DFT results

According to transition-state theory on optB88-vdW//r2SCAN+rVV10, the reaction O-[C3H9Si]* + TaCl5 → O-TaCl4* + [C3H9Si]Cl at a full inhibitor layer of (dimethylamino)trimethylsilane (bound by SiMe3(NMe2) + H* → SiC3H9* + C2H7N; 0.7 per nm²) on methylated amorphous SiO₂ with 2.8 Si-CH₃/nm² and 1.4 OH/nm² (model of SiOCH) (1.45 nm² supercell, gas pressure 10 Pa) (remark: not checked against measurements; one patch of a glass that a learned potential made; the slab may have a lower form; with estimated vibrations) has an Arrhenius Ea of the reaction from the adsorbed state at 400 °C of 1.64 eV, a base-10 logarithm of the unimolecular rate constant from the adsorbed state in s⁻¹ at 400 °C of -0.1, a decadic logarithm of the reverse reaction rate constant, k in s⁻¹, at 400 °C of -1.2 and a log10 of the fraction of impinging molecules that react at 400 °C of -12.6.

At the transition-state theory on HSE06-D3(BJ)//r2SCAN+rVV10 level, the reaction Ru(dmbd)(CO)3 → RuC9H10O3* (in which its C bonds to the surface's O; Ru(dmbd)(CO)3 = tricarbonyl(2,3-dimethylbutadiene)ruthenium) on hydroxylated monoclinic ZrO₂(1̄11) with 4.5 bridging OH nm⁻² (1.33 nm² supercell, gas pressure 10 Pa) (remark: r2SCAN+rVV10 missed its lab check on sticking probabilities; with estimated vibrations) shows an Arrhenius Ea of the reaction from the adsorbed state at 250 °C of 1.06 eV, a base-10 logarithm of the unimolecular rate constant from the adsorbed state in s⁻¹ at 250 °C of 0.5, a decadic logarithm of the reverse reaction rate constant, k in s⁻¹, at 250 °C of 2.7 and a log10 of the forward rate per site in s⁻¹ at 250 °C, ignoring the reverse reaction of -3.6.

At the transition-state theory on rev-vdW-DF2//r2SCAN+rVV10 level, the reaction Ru(PhEt)(Et-chd) → Ru(PhEt)* + Et-chd (Ru(PhEt)(Et-chd) = (1-ethyl-1,4-cyclohexadiene)(ethylbenzene)ruthenium) on amorphous Si3N4 with 4.3 NH2 and 4.3 NH per nm² (1.16 nm² cell, gas at 10 Pa) (remark: this method missed its lab check on sticking probabilities; a lower path may exist; an approximate top, which may be no true saddle; crowded by its periodic images; its edge-sharing tetrahedra may be unusually reactive; one patch of a glass that a learned potential made; the slab has a lower form) shows an Arrhenius Ea of the reaction from the adsorbed state at 250 °C of 2.37 eV and a base-10 logarithm of the unimolecular rate constant from the adsorbed state in s⁻¹ at 250 °C of -7.8.

According to transition-state theory on rev-vdW-DF2//r2SCAN+rVV10, the reaction Mo(PhEt)2 → C16H19Mo* + H* (by C-H scission, on the surface's metal atoms; Mo(PhEt)2 = bis(ethylbenzene)molybdenum) at a full inhibitor layer of butylphosphonic acid (bound by BuPO3H2 → PC4H10O3* + ½ H2; 5.6 per nm²) on bare TiN(100) (1.78 nm² cell, gas at 10 Pa) (remark: not checked against measurements; a surface atom is drawn up, over an unknown barrier; from a constrained structure, not a true saddle; its electronic state is in doubt; with estimated vibrations) has an Arrhenius Ea of the reaction from the adsorbed state at 250 °C of 8.61 eV, a base-10 logarithm of the unimolecular rate constant from the adsorbed state in s⁻¹ at 250 °C of -70.1 and a log10 of the fraction of impinging molecules that react at 250 °C of -85.1.